wurtzite Si0.5Ge0.5, -2.4% biaxial strain in the (0001) plane by DFT (PBE) → calculated min. direct gap 0.895 eV
rhombohedral ordered Ga0.5Al0.5N [R3m, no. 160] by DFT (PBE) → average volume per atom 11 Å³ per atom
cubic Na4I3F [Pm-3m, no. 221] by DFT (PBEsol) → bulk modulus K 19 GPa
rock salt CsCl [Fm-3m, no. 225] by DFT (PBEsol) → bulk modulus K 15 GPa; vs experiment: CsCl (Pm-3m): bulk modulus = 17.1 GPa (isothermal, static compression)
scheelite-type HfSiO4 [I41/a] by DFT (PBEsol) → bulk modulus K 257 GPa
hexagonal Cu2InSb [P-6m2, no. 187] by DFT (PBEsol) → formation energy from the elements 0.0 eV atom⁻¹
BN [P-6m2], -3% biaxial strain in the (0001) plane by DFT (r2SCAN) → conduction-band effective mass 0.72 m₀
zircon-type ScPO4 by DFT (PBEsol) → elastic stiffness c33 403.1 GPa, elastic stiffness c44 98.98 GPa, Poisson's ratio (Hill) 0.282, aggregate compressional wave velocity VP 8.698 km/s, speed of sound (shear waves, polycrystal) 4.789 km/s, elastic-constant Debye temperature TD 726.7 K